compound & symmetry & system & theory & remark & result \\
\hline
an isolated pair of neutral Tc and Cd atoms & - & lowest electronic state found, spin-unrestricted & scalar-relativistic r²SCAN & - & expectation value of the total spin-squared operator S² at r = 0.35 Å 8.76; expectation value of the total spin-squared operator S² at r = 0.4 Å 3.78; expectation value of the total spin-squared operator S² at r = 0.45 Å 3.86; expectation value of the total spin-squared operator S² at r = 0.5 Å 8.82; expectation value of the total spin-squared operator S² at r = 0.6 Å 0.78; expectation value of the total spin-squared operator S² at r = 0.7 Å 0.77 \\
amorphous form of InGaZnO$_4$ & - & Ga atom (bonded to 5 O; 2.80 Å from the defect) at an O vacancy (charge +2; the missing O was bonded to 2 In, 1 Ga and 1 Zn; nearest metals In at 2.3 Å, Zn at 2.4 Å, In at 2.5 Å, Ga at 2.8 Å and Zn at 3.3 Å) & r2SCAN & not checked against measurements; a learned potential made the glass; without the cell's charged background, about 0.2 eV higher per unit of positive charge; with the core hole its sign may differ & initial-state contribution to the Ga 1s binding energy shift from the average over Ga atoms in the defect-free film 0.31 eV; initial-state Ga 1s core-level shift (CLS) from the same atom's binding energy in the pristine structure -0.10 eV \\
cubic Ru$_7$Sc$_4$Ge$_6$ & Im$\bar{3}$m & cell and coordinates from the r²SCAN meta-GGA & HSE06 + Boltzmann transport with a constant mean free path & the same calculation in r2SCAN missed its lab check; the mean Hall coefficient's sign depends on the scattering that is assumed & ordinary R$_H$ at 295 K (low-field limit, negative if electron-like) 2.52 ×10⁻¹⁰ m³/C \\
zinc-blende indium antimonide & F$\bar{4}$3m & Ti interstitial defect (Ti$_{i}$), Δμ$_i$ = 0 for all elements, relative to the elemental phases & rev-vdW-DF2 with HSE06 band edges & an unsure finite-size correction; a lower state may be missing; not checked against measurements & defect formation enthalpy with the Fermi energy at midgap 1.22 eV; most stable charge state with the Fermi level at midgap 3 e \\